According to r2SCAN, MgIrP (100) [P21/c] (outermost layer MgP, subsurface Ir) has a surface energy per unit area of 0.92 J/m².

According to r2SCAN, Ca2ZnSbN (001) [P4/mmm] (outermost layer a half layer of ZnSb, subsurface Ca2N) has a surface energy per unit area of 0.79 J/m².

According to r2SCAN+rVV10, the (101) surface of Hg4TeSeS2 [I-42m] (ending in half a plane of Te over Hg) has a surface energy per unit area of 0.35 J/m².

At the r2SCAN level, niobium dioxide (110) [I41/a] (outermost layer O, subsurface O and Nb) shows a surface energy per unit area of 1.11 J/m².

At the r2SCAN level, Bi4Nb2O11 (010) [P-1] (outermost layer BiO, subsurface O) shows a surface energy per unit area of 0.56 J/m².

At the r2SCAN level, the (31-1) surface of Ag2Au3Ga2 [C2/m] (ending in AuGa over Ag) shows a surface energy per unit area of 0.66 J/m².

According to r2SCAN, strontium metavanadate (010) [Pnma] (outermost layer SrV2O6, subsurface SrV2O6) has a surface energy per unit area of 0.66 J/m².

According to r2SCAN, Sc6GeS5 (131) [C2/m] (outermost layer Sc6GeS5, subsurface Sc6GeS5) has a surface energy per unit area of 0.67 J/m².

According to r2SCAN, the (110) surface of spinel MgRh2O4 [Fd-3m] (ending in half a plane of O over half a plane of Rh, half a plane of O and MgRhO2) has a surface energy per unit area of 2.24 J/m².

At the r2SCAN level, Na3GaS3 (100) [P21/c] (outermost layer S, subsurface Na) shows a surface energy per unit area of 0.36 J/m².

At the r2SCAN+rVV10 level, HgGeS (012) [Pmmn] (outermost layer S, subsurface Hg) shows a surface energy per unit area of 0.32 J/m².

According to r2SCAN, the (010) surface of Ca2Pd2Si [Fdd2] (ending in half a plane of Si over Ca) has a surface energy per unit area of 1.19 J/m².

At the r2SCAN level, Y3Co2 (010) [Pnnm] (outermost layer Y, subsurface Co, Y, Y and Co) shows a surface energy per unit area of 1.42 J/m².

At the r2SCAN level, dibarium trisilicate (001) [P21] (outermost layer O, subsurface Ba) shows a surface energy per unit area of 1.17 J/m².

At the r2SCAN level, NaPTeO5 (10-1) [P-1] (outermost layer Na, subsurface O) shows a surface energy per unit area of 0.40 J/m².

At the r2SCAN level, Ca3BN3 (210) [P4/mmm] (outermost layer a half layer of Ca2N, subsurface CaBN2) shows a surface energy per unit area of 0.95 J/m².